When CrWN₂ (chromium tungsten nitride) [Cm, monoclinic] is calculated with PBEsol+DMFT, the largest persistent d-electron local moment in the paramagnet is 2.363 μ_B and the maximum short-time (τ = 0) d-shell moment is 2.800 μ_B.
When MnCo2PdNi4 [P-4m2] is calculated with PBEsol+DMFT, the largest persistent d-electron local moment in the paramagnet is 3.218 μ_B and the maximum short-time (τ = 0) d-shell moment is 3.468 μ_B.